DFT results

## Gd2Te3 (gadolinium(III) telluride) (space group #62)
r2SCAN+rVV10 results
elastic tensor component C11: 106 GPa
elastic tensor component C12: 36.6 GPa
elastic tensor component C13: 40.1 GPa
elastic tensor component C22: 97.3 GPa
elastic tensor component C23: 37.9 GPa
elastic tensor component C33: 76.1 GPa

## LaInO3 (space group P63/mmc)
r²SCAN results
elastic tensor component C11: 211 GPa
elastic tensor component C12: 107 GPa
elastic tensor component C13: 111 GPa
elastic tensor component C33: 194 GPa
elastic tensor component C44: 64.5 GPa

## C21H19N3O4 (space group #1)
r2SCAN+rVV10 results
elastic tensor component C45: -2.3 GPa
elastic tensor component C46: 3.9 GPa
elastic tensor component C56: 0.1 GPa

## Nb4Rh3Pt2 (space group #12)
r²SCAN results
elastic tensor component C11: 381 GPa
elastic tensor component C12: 182 GPa
elastic tensor component C13: 166 GPa
elastic tensor component C22: 311 GPa
elastic tensor component C23: 226 GPa
elastic tensor component C33: 326 GPa

## Sr3Au4Ga4 (space group #71)
r²SCAN results
elastic tensor component C11: 73.7 GPa
elastic tensor component C12: 36.1 GPa
elastic tensor component C13: 54.3 GPa
elastic tensor component C22: 104 GPa
elastic tensor component C23: 64.3 GPa
elastic tensor component C33: 99.6 GPa

## Y3Mn2Ga9 (space group Immm)
r²SCAN results
elastic tensor component C44: 72.8 GPa
elastic tensor component C55: 66.3 GPa
elastic tensor component C66: 78.4 GPa

## Mg8Rh4B (space group #227)
r²SCAN results
elastic tensor component C11: 125 GPa
elastic tensor component C12: 61.2 GPa
elastic tensor component C44: 29.8 GPa

## SrSbTeO6 (space group #163)
r²SCAN results
elastic tensor component C11: 195 GPa
elastic tensor component C12: 115 GPa
elastic tensor component C13: 51.4 GPa
elastic tensor component C33: 93.3 GPa
elastic tensor component C44: 38.5 GPa
elastic tensor component C15: 12.3 GPa

## CuGa2AsSe2 (space group #36)
r²SCAN results
elastic tensor component C44: 24.6 GPa
elastic tensor component C55: 26.1 GPa
elastic tensor component C66: 32.9 GPa

## Pd7In3 (space group C2/m)
r²SCAN results
elastic tensor component C44: 66.7 GPa
elastic tensor component C55: 38.5 GPa
elastic tensor component C66: 63.0 GPa
elastic tensor component C15: 16.0 GPa
elastic tensor component C25: 9.3 GPa
elastic tensor component C35: -17.9 GPa

## BaGaSb3 (space group #9)
r2SCAN+rVV10 results
elastic tensor component C11: 34.5 GPa
elastic tensor component C12: 28.4 GPa
elastic tensor component C13: 28.0 GPa
elastic tensor component C22: 46.0 GPa
elastic tensor component C23: 18.1 GPa
elastic tensor component C33: 68.7 GPa

## Ti3Zn4Ga2 (space group #12)
r²SCAN results
elastic tensor component C46: 3.0 GPa

## Ni2Al5 (space group C2/c)
r²SCAN results
elastic tensor component C44: 82.2 GPa
elastic tensor component C55: 77.9 GPa
elastic tensor component C66: 39.8 GPa
elastic tensor component C15: 13.7 GPa
elastic tensor component C25: 1.1 GPa
elastic tensor component C35: 19.1 GPa

## C8H12Cd2O11 (space group #2)
r2SCAN+rVV10 results
elastic tensor component C44: 24.6 GPa
elastic tensor component C55: 16.2 GPa
elastic tensor component C66: 15.8 GPa
elastic tensor component C14: 0.3 GPa
elastic tensor component C15: -14.5 GPa
elastic tensor component C16: 0.5 GPa

## YAlSe3 (space group #6)
r2SCAN+rVV10 results
elastic tensor component C11: 34.1 GPa
elastic tensor component C12: 10.7 GPa
elastic tensor component C13: 13.7 GPa
elastic tensor component C22: 95.4 GPa
elastic tensor component C23: 9.4 GPa
elastic tensor component C33: 34.1 GPa

## Sr3Hg2 (space group #127)
r²SCAN results
elastic tensor component C11: 33.0 GPa
elastic tensor component C12: 20.2 GPa
elastic tensor component C13: 23.2 GPa
elastic tensor component C33: 30.4 GPa
elastic tensor component C44: 13.2 GPa
elastic tensor component C66: 8.1 GPa